Calculated properties

Within r²SCAN+rVV10, the reaction O-H* + MoOCl4 → O-MoOCl3* + HCl on OH-terminated 4H-SiC(0001) (one OH per surface Si atom) (supercell area of 0.98 nm²) (remark: on the hexagonally stacked one of this polytype's two terraces) is found to have a length of the new Mo-O bond in the product of 1.90 Å.
the reaction MoOCl4* + H* → MoOCl3* + HCl* on Si-terminated Mo3Si(110) was studied in harmonic transition-state theory on rev-vdW-DF2 (remark: this method missed its lab check on barriers; the saddle is only one stage's, and another may be higher; DFT didn't follow the whole path), where its log10 of the forward rate constant in s⁻¹ (200 °C, per site at unit coverages) equals 4.1, its log10 of the forward rate constant in s⁻¹ (300 °C, per site at unit coverages) equals 5.9, its log10 of the forward rate constant in s⁻¹ (400 °C, per site at unit coverages) equals 7.1 and its log10 of the backward rate constant in s⁻¹ (300 °C, per site at unit coverages) equals 8.1.
MoO2(NH3) adsorbed on Mo/N-terminated β-Mo2N(001) was studied in optB88-vdW//rev-vdW-DF2 (remark: the same calculation in rev-vdW-DF2 missed its lab check), where its formation energy (against Mo(s), NH3(g), H2O(g) and H2(g)) equals -3.42 eV.
polar orthorhombic (Pca21) ZrO2 with Be on 6.25% of the cation sites and compensating vacancies on 3.12% of the O sites (stress-free, one quasi-random Zr30Be2O62 cell, single domain, axis 1 the long one and 3 along the polarization as counted from fluorite) was studied in HSE06 hybrid DFT (remark: not checked against measurements), where its piezoelectric constant d33 equals -0.5 pm/V, its piezoelectric constant d31 equals -3.8 pm/V, its piezoelectric constant d32 equals -2.0 pm/V, its piezoelectric constant d15 equals -3.4 pm/V, its piezoelectric constant d24 equals 6.9 pm/V and its piezoelectric constant d33,f of a clamped film (along c) equals -2.17 pm/V.
the gas-phase ion-pair formation e⁻ + B(iPr)Cl2 → BCl2⁻ + iPr⁺ + e⁻ was studied in PBE0-D3(BJ)//ωB97X-D3(BJ) (remark: not checked against measurements), where its thermochemical threshold energy at 0 K equals 10.25 eV.
An O atom (bonded to 2 In, 1 Ga and 1 Zn; 2.87 Å from the defect) at an O vacancy holding one H (charge +1; as H on metal; the missing O was bonded to 2 In and 2 Zn; nearest metals In at 1.9 Å, In at 2.4 Å, Zn at 2.8 Å, Zn at 2.8 Å and Zn at 3.0 Å) in amorphous InGaZnO4 (cooled at 270 K/ps) was studied in r2SCAN meta-GGA (remark: not checked against measurements; a learned potential made the glass; without the cell's charged background, about 0.2 eV higher per unit of positive charge; with the core hole its sign may differ), where its initial-state O 1s binding-energy shift (relative to its element's mean in the defect-free film) equals 0.11 eV and its initial-state O 1s binding-energy shift (relative to the same atom without the defect) equals 0.35 eV.
Within r2SCAN meta-GGA, the H_i-Al_Zr associate in hafnium zirconate (Pc) (polar orthorhombic phase, Hf and Zr in alternate (001) planes, charge 0, C1 symmetry, local vibrational mode: the highest of 2 found about its light atoms, mainly a stretch of O-H) (remark: further local modes may be missing; rough, as the stretch pulls hard on its neighbours) is found to have an isotope shift of the harmonic wavenumber (D in place of the defect's H) of -946.9 cm-1, a harmonic H/D wavenumber ratio (D in place of the defect's H) of 1.375 and an isotope shift of the harmonic wavenumber (¹⁸O in place of ¹⁶O at an O 0.98 Å from the defect's H) of -10.7 cm-1.
rhodium atom replacing platinum in a free-standing 1T-PtS2 monolayer was studied in HSE06 hybrid DFT (remark: such sites, shapes and spins missed their lab check), where its distance from the Rh atom to its nearest neighbour, S (charge +1) equals 2.30 Å, its Bader charge of the Rh atom (charge +1) equals 0.61 e, its net spin moment (charge 0) equals 1 μB, its distance from the Rh atom to its nearest neighbour, S (charge 0) equals 2.28 Å, its Bader charge of the Rh atom (charge 0) equals 0.64 e and its net spin moment (charge -1) equals 0.0 μB.
Within transition-state theory on rev-vdW-DF2//r²SCAN+rVV10, the reaction SiH2Cl2(g) → SiHCl2* + H* (dissociative adsorption) at the two atoms of one dimer (bare Ge and bare Ge) on clean Ge(001)-2×1 at an in-plane strain of −3.0% (surface supercell of 2.41 nm²) (remark: r2SCAN+rVV10 missed its lab check on barriers) is found to have a log10 of the rate of crossing the barrier in s⁻¹ (from the gas at 1 Torr, per free site, 300 °C) of -1.4, a log10 of the rate of crossing the barrier in s⁻¹ (from the gas at 1 Torr, per free site, 400 °C) of -0.9, a log10 of the rate of crossing the barrier in s⁻¹ (from the gas at 1 Torr, per free site, 500 °C) of -0.6, a log10 of the rate constant of crossing the barrier in s⁻¹ (from the adsorbed state, 300 °C) of 6.4, a log10 of the rate constant of crossing the barrier in s⁻¹ (from the adsorbed state, 400 °C) of 7.2 and a log10 of the rate constant of crossing the barrier in s⁻¹ (from the adsorbed state, 500 °C) of 7.8.
Within r²SCAN+rVV10, the reaction InCp → In* + C5H5* (InCp = (cyclopentadienyl)indium) on clean (100) surface of TiN (supercell area of 1.16 nm²) is found to have a In-C distance at the transition state (a bond that the reaction breaks, shortest of 5) of 2.61 Å, a In-C distance at the transition state (a bond that the reaction breaks, longest of 5) of 3.73 Å, a lower bound on the transition state's imaginary frequency of 38 cm-1 and a zero-point correction to the transition-state energy (relative to the separated reactants) of -0.02 eV.
Within HSE06 hybrid DFT, hydrogen interstitial defect in amorphous In-Ga-Zn oxide of metal composition In:Ga:Zn = 1:1:2 (number of atoms: 162, sample index: 5, Fermi level: CBM, reference: ½H2) (remark: a learned potential made the glass; the activation energy is too high, to judge by measurements) is found to have a lowest formation energy plus long-range migration barrier (charge +1) of 0.27 eV.
Within r²SCAN+rVV10, the reaction Si-N + NH3 → Si-NH2 + H-N of one molecule with one Si-N bond in amorphous SiOCN with 11 at.% H (Si40O40N18C10H14 model) (at one 1.77 Å bond picked as typical, with the attacked Si bonded to 1 O, 2 N and 1 C, and the leaving N to 3 Si at angles of 107° and 122° to the bond, in the product) (remark: the glass is a bond-switching model; other bonds change too) is found to have a distance from the attacked Si to the leaving N of 3.32 Å, a distance from the attacked Si to the molecule's N of 1.81 Å, a distance from the molecule's N to the transferred H of 3.37 Å and a distance from the leaving N to the transferred H of 1.02 Å.